Calculated properties

[r²SCAN+rVV10] Li2InPaBr8 (space group P2/m): cell volume per atom = 32.6 Å^3/atom